Calculated properties

Q: What does GGA-PBEsol give for LiInTe2 in P3m1?
A: The ΔE_f is -0.51 eV atom⁻¹.